Simulation summary

At the LDA level, Ruddlesden-Popper Sr2TiO4 with 2 Al for Ti and 1 O vacancy in 4 formula units (lowest arrangement found, stress-free, space group Cmmm, the ideal Ruddlesden-Popper cell's axes a ≤ b, single domain at 0 K and fixed strain) (remark: the same calculation in r2SCAN+rVV10 missed its lab check) shows a mean zero-frequency dielectric permittivity ε(0) of 30.4, a static k-value in the a direction of 39.0, a b-axis static dielectric constant of 38.9 and a c-axis static dielectric constant of 13.3.
At the r2SCAN+rVV10 level, a shorted capacitor of tetragonal (P4mm) KNbO3 (001) between Pd(001) electrodes (16 cation planes thick, ending in NbO2 below and KO above, fcc Pd strained to fit the film, abrupt single-domain model, polarized toward the top interface, reached by spontaneous reversal from the opposite polarity) (remark: not checked against measurements; carriers spilled into the film in r2SCAN+rVV10, so barriers and fields reflect a pinned band edge, not the interface) shows an out-of-plane electric field E_z inside the film (negative if antiparallel to P) of 1.6 MV/cm.
At the r2SCAN with HSE06 band edges level, a nitrogen-for-fluorine substitution in rutile F2Mg (#136) (remark: the host's gap may be too narrow) shows an E(0/+) - E_VBM of 2.42 eV, an E_CBM - E(0/+) of 7.05 eV, an E(−/0) - E_VBM of 6.19 eV, an E_CBM - E(−/0) of 3.28 eV, an E(2−/−) - E_VBM of 8.41 eV and an E_CBM - E(2−/−) of 1.06 eV.
At the r2SCAN level, an O atom (bonded to 2 In and 2 Zn; to 3 In and 1 Zn without the defect; 1.69 Å from the defect) at an O vacancy (charge +2; the missing O was bonded to 2 In and 2 Zn; nearest metals Zn at 1.6 Å, Zn at 1.9 Å, In at 2.5 Å, In at 2.6 Å and Ga at 3.0 Å) in a-InGaZnO4 obtained at a quenching rate of 270 K ps⁻¹ (remark: not checked against measurements; a learned potential made the glass; includes a lasting rearrangement of the glass; without the cell's charged background, about 0.2 eV higher per unit of positive charge; with the core hole its sign may differ) shows an O 1s XPS binding energy shift (initial-state approximation) referenced to the mean of all O sites in the defect-free film of -0.16 eV and an O 1s binding energy shift in the initial-state approximation, relative to the same atom without the defect of -0.03 eV.
According to r2SCAN on r2SCAN+rVV10 geometries, one H2 molecule in methylated silica glass (SiCOH) with three Si atoms per methyl group (simulation cell Si30C10O55H30) (lowest-energy solute site in one amorphous cell, centred 3.01 Å from the nearest atom of the solute-free host, minimum solute–host separation r(H–O) = 2.67 Å) (remark: not checked against measurements; the glass is a bond-switching model) has a binding energy of the dissolved species in the host (free gas as zero, negative if bound) of -0.03 eV.
At the HSE06 on r2SCAN geometries level, an O atom (bonded to 3 In and 1 Ga at 2.06 to 2.27 Å) in amorphous mixed oxide of indium, gallium and zinc in the atomic proportions 10:1:1 (non-defective cell, melt-quench realization 3) (remark: such values missed their lab check; a learned potential made the glass) shows a ¹⁷O quadrupolar coupling constant C_Q of -2.83 MHz.
At the PBE0-D3(BJ)//ωB97X-D3(BJ) level, dissociative ionization of gaseous CFI into CF + I⁺ + 2 e⁻ by electron impact shows a 0 K thermochemical threshold energy of 12.39 eV.
According to HISS, the nitrogen-silicon pair (N_Ge–Si_Ge) in Ge-I (N↑ − N↓ equivalent to 1 μB at q = 0 and 0 μB at q = -1) (remark: from an extrapolated curve; such barriers missed their lab check, and real ones can be far lower) has an electron capture barrier E_b (classical, CCD, initial charge state q = 0) of 0.04 eV and a height of the crossing point above the initial-state minimum in the configuration coordinate diagram, hole capture at q = -1 of 0.02 eV.
At the transition-state theory on HSE06-D3(BJ)//r2SCAN+rVV10 level, bis(acetylacetonato)dicarbonylruthenium adsorbed on a full inhibitor layer of bis(dimethylamino)dimethylsilane (bound by SiMe2(NMe2)2 + H* → SiC4H12N* + C2H7N; 0.7 per nm²) on methylated amorphous SiO2 with 2.8 Si-CH3/nm² and 1.4 OH/nm² (model of SiOCH) (1.45 nm² periodic slab model) (remark: not checked against measurements; one patch of a glass that a learned potential made; the slab may have a lower form; with estimated vibrations) shows an Arrhenius activation energy E_a,des for desorption of the intact molecule, T = 250 °C of 0.79 eV, a log10(k_des/s⁻¹) for molecular desorption at 150 °C of 9.3, a log10(k_des/s⁻¹) for molecular desorption at 250 °C of 11.1 and a log10(k_des/s⁻¹) for molecular desorption at 350 °C of 12.3.
According to HISS + transition-state theory with a kT/h prefactor, a (Ga2Al)≡N• dangling bond near the SiO2/polar Al0.25Ga0.75N interfaces (0.8 Å into the Al0.25Ga0.75N from interface 2, the N face, (000-1), of Al0.25Ga0.75N against SiO2, total charge 0, reaction: N• + H2 → N-H + H) (remark: one path at one site in one model; not checked against measurements) has a base-10 logarithm of the reverse rate constant (s⁻¹) including zero-point energy at 125 °C of 3.5 and a base-10 logarithm of the reverse rate constant (s⁻¹) including zero-point energy at 400 °C of 7.6.
According to PBE0-D3(BJ)//ωB97X-D3(BJ), the gas-phase dissociation CF3CH2CH3 → CH3CH2CF2 + F (parent molecule: 1,1,1-trifluoropropane) (remark: not checked against measurements) has a D_0 of 5.28 eV.
At the RPBE//rev-vdW-DF2 level, atomic fluorine adsorbed as a layer on Si-terminated NbSi2(10-12) (periodic surface cell of 1.53 square nanometres) (remark: not checked against measurements; the surface itself rearranges) shows a mean formation energy per adsorbate at 7.8 per nm², against F2(g) of -3.70 eV, a mean formation energy per adsorbate at 9.8 per nm², against F2(g) of -3.65 eV, a mean formation energy per adsorbate at 11.7 per nm², against F2(g) of -3.60 eV and a mean formation energy per adsorbate at 13.7 per nm², against F2(g) of -3.58 eV.